Q: What does a photovoltaic cell's simulation (drift-diffusion, with HSE06's gap and AMSET on r2SCAN's bands) give for Sr3Ga2O6 (strontium gallium oxide) (space group I4/mmm)?
A: The cell efficiency under the laser at 520 nm is 0.00 %.

Task: estimate the a photovoltaic cell's simulation (drift-diffusion, with G0W0's gap and AMSET on r2SCAN's bands) result for TeSe2 (space group C2) (light: 520, lifetime: 1, gap: G0W0, bands: semilocal).
Answer: cell efficiency under the laser at 520 nm 24.5 %, open-circuit voltage under the laser at 520 nm 0.74 V, short-circuit current per watt under the laser at 520 nm 419 mA/W and fill factor under the laser at 520 nm 79 %